Computed values

r²SCAN+rVV10 predicts that rhombohedral ZrBr2 (R3m, #160) has an exfoliation energy (E_exf) of 17.1 meV/Å^2, an exfoliation energy of 62 meV/atom, a depth of the monolayer valence band maximum below the vacuum level of 3.87 eV and an electron affinity of the monolayer of 2.84 eV. hybrid DFT (HSE06) predicts that the point defect H(i) in β-LiAsSe2 has an ε(+1/-1) − Ev of 1.03 eV and an Ec − ε(+1/-1) of 0.25 eV. r²SCAN with HSE06 band edges gives the point defect Be(B) in orthorhombic La3BO3N2 (Pnma, #62) an ε(0/-1) − Ev of 0.69 eV and an Ec − ε(0/-1) of 1.46 eV. DFT (r2SCAN) gives the (010) surface of Ba3Zn6Si4TeO20 (C2/m) (ending in Zn over 2 O, from the bulk band edges) a CBM depth below vacuum of 2.0 eV.